First-principles data

W$_2$S$_5$O (C2/m) by HSE (remark: doubtful: it relaxed to a cell whose proportions differ from the given one's by over 8%) → atomic volume 28.9 A^3/atom
CsLuTe$_2$ (P6$_3$/mmc) by GGA-PBEsol → elastic tensor component C$_{13}$ 19.38 GPa, elastic tensor component C$_{33}$ 59.45 GPa, elastic tensor component C$_{44}$ 20.61 GPa, Poisson's ratio (Voigt–Reuss–Hill average) 0.252, longitudinal wave velocity of the polycrystalline aggregate 2.916 km/s, S-wave velocity of the polycrystalline material 1.679 km/s
HfGeO4 (I41/amd) by r²SCAN → CBM effective mass 0.47 m_e
Ti$_2$Te$_3$ (R-3), neutral missing Ti atom (6-fold site), 30-atom cell, Te-rich by r²SCAN → defect formation energy -0.51 eV
Na$_2$SrCoO$_4$ (I-4), (100) surface, 11.4 Å film by r²SCAN+rVV10 → maximum spin magnetic moment on a single atom 2.078 μ_B
K$_4$Ba$_4$Hg$_4$Bi$_3$Sb (P-43m) by HSE → theoretical density 6.282 g/cm³, nearest-neighbor distance averaged over all atoms 3.633 Å, unit-cell edge length a 8.418 Å, mean interatomic distance between bismuth and its 8 nearest neighbouring atoms 3.652 Å, mean interatomic distance between antimony and its 8 nearest neighbouring atoms 3.625 Å
In$_2$Ga$_2$P$_3$As (Amm2), neutral missing Ga atom (next to 4 P), 32-atom cell by r²SCAN → mean outward displacement of first-shell atoms from the defect site -0.021 Å, maximum host-atom displacement 0.113 Å
Ru$_3$CoRh$_2$Al$_6$ (Cmmm), Ir-for-Co substitution, 1 in 4 by SOGGA → mean density of states in a window of roughly ±0.4 eV centred on E$_F$ 0.489 states/eV per atom